Computed values

formula; case; theory; remark; molecular adsorption energy (negative if bound) [eV]
amorphous SiO2 with 4.1 OH per nm²; "tricarbonyl(cycloheptatriene)molybdenum adsorbed on a full inhibitor layer of trimethoxy(propyl)silane (bound by Si(nPr)(OMe)3 + H* → SiC5H13O2* + CH4O; 2.8 per nm²), 1.45 nm² cell"; HSE06-D3(BJ)//r²SCAN+rVV10; "not checked against measurements; one patch of a glass that a learned potential made; the slab has a lower form"; -0.63